Computed values

r2SCAN predicts that ZnSb2 (space group C2/c, no. 15) has a shear modulus of 27 GPa and a modulus of elasticity in tension of 68 GPa.

Boltzmann equation in PET-MAD, on a structure that the potential relaxed and DFT didn't predicts that Mg2Zr2B2TeO12 (space group P2, no. 3) (temperature: 300) has an orientationally averaged κ_ph at room temperature from the BTE with MLIP force constants of 7.09 W/m·K, a MLIP-BTE lattice thermal conductivity κ_L in the best-conducting direction at room temperature of 8.33 W/m·K, a lattice thermal conductivity along the least conductive direction at room temperature (BTE, machine-learned potential) of 4.80 W/m·K, a ratio of largest to smallest principal lattice thermal conductivity at room temperature from the phonon Boltzmann equation with a machine-learnt potential of 1.74, an average lattice thermal conductivity without isotope scattering at room temperature from the Boltzmann transport equation with a machine-learned interatomic potential of 7.22 W/m·K and a phonon ⟨Γ/ω⟩ at room temperature (MLIP, BTE) of 1.20 %.

r2SCAN predicts that BeZrO3 (space group R-3c, no. 167) has a volume per atom of 10.6 Å^3/atom.

r2SCAN gives MgRhGa (space group P-3m1, no. 164) a calculated E_gap of 0.00 eV.

HSE06 gives BaAgTiTaO6 (space group F-43m, no. 216) a calculated minimum direct band gap of 3.19 eV, a calculated E_g (with SOC) of 3.04 eV, a crystal density of 7.59 g/cm³ and a signed distance to the hull of all other phases (positive above) of 73 meV atom⁻¹.

r2SCAN+U predicts that SrCrF5 (space group C2/c, no. 15) has a shear modulus of 27 GPa and a modulus of elasticity in tension of 71 GPa.

r2SCAN gives Mg2InBi2 (space group P-3m1) a volume per atom of 30.1 Å^3/atom.

r2SCAN+rVV10 gives C15 Laves phase BaPd2(3 1 1) surface an electron work function of 2.92 eV.

r2SCAN gives CuGeAsTe (space group P21/c, no. 14) a crystal density of 5.56 g/cm³, a signed distance to the hull of all other phases (positive above) of 54 meV atom⁻¹, a cohesive energy of the solid of 3.28 eV/atom and a Fermi-level density of states of 0.15 per eV per atom.

r2SCAN predicts that TaBeB(11-24) surface (space group P63/mmc, no. 194) has an electron work function of 4.53 eV.

r2SCAN gives SiTe2 (space group I41/acd) a total magnetic moment per atom of 0.00 μ_B/atom.

r2SCAN predicts that NaBa3O2 (space group Pmmn, no. 59) (wavelength: 633, thickness: 10) has an absolute reflectance anisotropy between polarizations at 633 nm of 27 points, a ⟨σ_abs⟩/V over the 400–700 nm band for a small sphere in H₂O of 32.8 μm² per μm³, a ⟨σ_abs⟩/V over the 700–1350 nm band for a small sphere in H₂O of 24.5 μm² per μm³ and an imaginary part of the interband dielectric function averaged over 800–2500 nm of 9.0.

perturbation theory (r2SCAN) predicts that LuSc5Au6Sb8 (space group I-4, no. 82) (temperature: 600, bands: hse06, carriers: holes, doping: 19) has an ε_∞ used in AMSET of 27.1.

r2SCAN predicts that TiNbO4(1 0 2) surface (space group I-4m2, no. 119) has a surface energy per unit area of 0.99 J/m2.

r2SCAN gives InAl3Te6 (space group Pm, no. 6) a volume per atom of 33.9 Å^3/atom.

r2SCAN predicts that TiTa5W5B2(0 1 5) surface (space group Amm2, no. 38) has a surface energy per unit area of 3.54 J/m2.

r2SCAN+rVV10 gives the (130) surface of Cd2GaAsS2 (space group Cmc21) a surface energy per unit area of 0.58 J/m2.

r2SCAN gives VTc4Si3(1 1 0) surface (space group I4/mcm, no. 140) an electron work function of 4.86 eV.

r2SCAN gives LaTaO4 (space group C2/c) a fraction of the positive contribution to thermal expansion canceled by modes with negative Grüneisen parameters at room temperature (r2SCAN) of 0.00 %, a minimum eigenvalue of the thermal expansion tensor at room temperature calculated with r2SCAN of -9.5 ppm/°C, a maximum coefficient of linear thermal expansion in any direction at room temperature (r2SCAN) of 25.3 ppm/°C and a minimum axial CTE at room temperature (r2SCAN) of -9.5 ppm/°C.

Boltzmann equation in PET-MAD, on a structure that the potential relaxed and DFT didn't gives Mg2Zr7O16 (space group P-1, no. 2) (temperature: 300) an orientationally averaged κ_ph at room temperature from the BTE with MLIP force constants of 2.19 W/m·K, a MLIP-BTE lattice thermal conductivity κ_L in the best-conducting direction at room temperature of 2.38 W/m·K, a lattice thermal conductivity along the least conductive direction at room temperature (BTE, machine-learned potential) of 2.00 W/m·K, a ratio of largest to smallest principal lattice thermal conductivity at room temperature from the phonon Boltzmann equation with a machine-learnt potential of 1.19, an average lattice thermal conductivity without isotope scattering at room temperature from the Boltzmann transport equation with a machine-learned interatomic potential of 2.20 W/m·K and a phonon ⟨Γ/ω⟩ at room temperature (MLIP, BTE) of 3.58 %.

r2SCAN+U gives Zn2W3O8 (space group R3m, no. 160) a crystal density of 8.98 g/cm³.

r2SCAN+rVV10 predicts that Mg3WO2(OH)2S2 (space group P3m1, no. 156) has a calculated E_gap of 0.57 eV.

r2SCAN, of the electrons alone, at long wavelengths predicts that NaNbO3 (space group Pmc21) has a linear birefringence of 0.135 and a RI of 2.216.

r2SCAN predicts that yttrium scandate(10-10) surface (space group P63cm, no. 185) has a surface energy per unit area of 1.34 J/m2.